crystal & symmetry & functional & remark & computed minimum direct band gap [eV] \\
\hline
In$_8$S$_2$Se$_3$Te$_3$ & P3m1 & vdW-DF-cx & doubtful: the gap is so narrow that the bands may be crossed or inverted & 0.091 \\